{"formula": "Ru7Rh", "sg": "Amm2", "case": "+2.4% shear strain between [001] and [100]", "xc": "DFT (r2SCAN)", "mean distance to the nearest neighbour [Å]": 2.632, "shortest distance from Rh to its first shell of neighbours [Å]": 2.661, "longest distance from Rh to its first shell of neighbours [Å]": 2.750}
{"formula": "zinc-blende InAs", "sg": "F-43m", "case": "+1.8% shear strain between [001] and [110]", "xc": "DFT (LDA)", "mean distance to the nearest neighbour [Å]": 2.604, "shortest distance from As to its first shell of neighbours [Å]": 2.604, "longest distance from As to its first shell of neighbours [Å]": 2.616}
{"formula": "CdSnCl₆", "case": "nanosheet", "xc": "DFT-PBE", "mean distance to the nearest neighbour [Å]": 2.503, "height between the outermost atoms [Å]": 2.891, "lattice constant a [Å]": 6.615, "mean distance from the Sn site to its 6 nearest neighbours [Å]": 2.480}
{"formula": "Ge3Si", "sg": "P-6m2", "case": "+2% uniaxial strain along [0001], other dimensions held", "xc": "DFT-PBEsol", "mean distance to the nearest neighbour [Å]": 2.434, "shortest distance from Si to its first shell of neighbours [Å]": 2.401, "longest distance from Si to its first shell of neighbours [Å]": 2.433}
{"formula": "Ge₂Ga₂Te₅", "sg": "P-3m1, no. 164", "case": "biaxially strained by +3% in the (0001) plane, cell otherwise fixed", "xc": "r²SCAN+rVV10", "mean distance to the nearest neighbour [Å]": 2.854, "shortest distance from Te to its first shell of neighbours [Å]": 2.756, "longest distance from Te to its first shell of neighbours [Å]": 3.129}
{"formula": "GeSb₂Se₂Te₂", "case": "nanosheet, in-plane uniaxial ε = +1%, ⊥ shortest lattice translation", "xc": "rVV10", "mean distance to the nearest neighbour [Å]": 2.906, "height between the outermost atoms [Å]": 10.99, "shortest distance from Te to its first shell of neighbours [Å]": 3.015, "longest distance from Te to its first shell of neighbours [Å]": 3.215, "transverse strain in the plane [%]": -0.293}
{"formula": "SnSi₆C₇", "sg": "R3m, no. 160", "case": "+6.75% shear deformation between [0001] and [1-100]", "xc": "DFT-PBE", "mean distance to the nearest neighbour [Å]": 1.903, "shortest distance from Si to its first shell of neighbours [Å]": 1.850, "longest distance from Si to its first shell of neighbours [Å]": 1.963}
{"formula": "LuMn₄Al₈", "sg": "I4/mmm, no. 139", "case": "+2.4% shear deformation between [110] and [001]", "xc": "DFT-PBEsol", "mean distance to the nearest neighbour [Å]": 2.537, "shortest distance from Lu to its first shell of neighbours [Å]": 2.949, "longest distance from Lu to its first shell of neighbours [Å]": 3.326}
{"formula": "Ru₃HgC", "sg": "Pm-3m, no. 221", "case": "ε = -3% along [110], all other strain components zero", "xc": "DFT-PBE", "mean distance to the nearest neighbour [Å]": 2.185, "shortest distance from C to its first shell of neighbours [Å]": 2.020, "longest distance from C to its first shell of neighbours [Å]": 2.051}
{"formula": "Co₄NiAl₅", "sg": "P4/m, no. 83", "case": "biaxially strained by -3.6% in the (001) plane, cell otherwise fixed", "xc": "DFT-PBE", "mean distance to the nearest neighbour [Å]": 2.419, "shortest distance from Al to its first shell of neighbours [Å]": 2.416, "longest distance from Al to its first shell of neighbours [Å]": 2.862}
{"formula": "Co2P", "sg": "Fm-3m", "case": "on the lattice of Rh2P", "xc": "DFT-PBE", "mean distance to the nearest neighbour [Å]": 2.400, "mean distance from the Co site to its 4 nearest neighbours [Å]": 2.400}
{"formula": "Hf₂ZrTi₂N₅", "sg": "I4/mmm, no. 139", "case": "biaxially strained by +1.5% in the (001) plane, cell otherwise fixed", "xc": "DFT-PBEsol", "mean distance to the nearest neighbour [Å]": 2.169, "shortest distance from N to its first shell of neighbours [Å]": 2.134, "longest distance from N to its first shell of neighbours [Å]": 2.305}
{"formula": "Ga6PAs5", "sg": "P3m1", "case": "+2.4% biaxial strain in the (10-10) plane, other dimensions held", "xc": "DFT (r2SCAN)", "mean distance to the nearest neighbour [Å]": 2.454, "shortest distance from As to its first shell of neighbours [Å]": 2.464, "longest distance from As to its first shell of neighbours [Å]": 2.515}
{"formula": "Zn₄SnSiO₈", "sg": "I-4, no. 82", "case": "constrained to the Zn₄GeSiO₈ lattice", "xc": "DFT (r2SCAN)", "mean distance to the nearest neighbour [Å]": 1.822, "mean distance from the Sn site to its 4 nearest neighbours [Å]": 1.929}
{"formula": "W2MoTe2SSe3", "case": "sheet, -1.5% biaxial strain in its plane", "xc": "DFT-PBE", "mean distance to the nearest neighbour [Å]": 2.534, "height between the outermost atoms [Å]": 3.934, "shortest distance from Se to its first shell of neighbours [Å]": 2.529, "longest distance from Se to its first shell of neighbours [Å]": 2.550}
{"formula": "W₃Ti", "sg": "Cmmm, no. 65", "case": "constrained to the W₃Mo lattice", "xc": "DFT-PBEsol", "mean distance to the nearest neighbour [Å]": 2.723, "mean distance from the Ti site to its 8 nearest neighbours [Å]": 2.732}
{"formula": "Hf₂Pd", "sg": "I4/mmm, no. 139", "case": "constrained to the Hf₂Au lattice", "xc": "DFT-PBEsol", "mean distance to the nearest neighbour [Å]": 2.909, "mean distance from the Pd site to its 12 nearest neighbours [Å]": 3.008}
{"formula": "CdGe₂SiTe₅", "sg": "P3m1, no. 156", "case": "biaxially strained by -2.4% in the (0001) plane, cell otherwise fixed", "xc": "rev-vdW-DF2", "mean distance to the nearest neighbour [Å]": 2.849, "shortest distance from Si to its first shell of neighbours [Å]": 2.743, "longest distance from Si to its first shell of neighbours [Å]": 2.955}
{"formula": "sinoite (disilicon dinitride oxide)", "case": "biaxially strained by +3% in the (001) plane, cell otherwise fixed", "xc": "DFT-PBEsol", "mean distance to the nearest neighbour [Å]": 1.691, "shortest distance from O to its first shell of neighbours [Å]": 1.657, "longest distance from O to its first shell of neighbours [Å]": 1.657}
{"formula": "Hf2TiO6", "sg": "P-3m1", "case": "on the lattice of Hf2ZrO6", "xc": "DFT (r2SCAN)", "mean distance to the nearest neighbour [Å]": 2.151, "mean distance from the Ti site to its 8 nearest neighbours [Å]": 2.147}
{"formula": "tetragonal hafnium oxide", "xc": "DFT-PBEsol", "remark": "doubtful", "mean distance to the nearest neighbour [Å]": 2.076, "mean distance from the Hf site to its 4 nearest neighbours [Å]": 2.076}
{"formula": "Hf3Co3GeSi2", "sg": "P-62m", "case": "on the lattice of Ti3Co3GeSi2", "xc": "DFT-PBE", "mean distance to the nearest neighbour [Å]": 2.432, "mean distance from the Hf site to its 7 nearest neighbours [Å]": 2.638}
{"formula": "CoBrCl", "case": "sheet", "xc": "DFT-PBEsol", "mean distance to the nearest neighbour [Å]": 2.430, "height between the outermost atoms [Å]": 2.991, "lattice constant a [Å]": 3.529, "lattice constant b [Å]": 6.065, "mean distance from the Co site to its 4 nearest neighbours [Å]": 2.424}
{"formula": "TiV₂NbO₈", "sg": "Cmm2, no. 35", "case": "+3.38% shear deformation between [001] and [100]", "xc": "DFT-PBEsol", "mean distance to the nearest neighbour [Å]": 1.906, "shortest distance from V to its first shell of neighbours [Å]": 1.838, "longest distance from V to its first shell of neighbours [Å]": 2.045}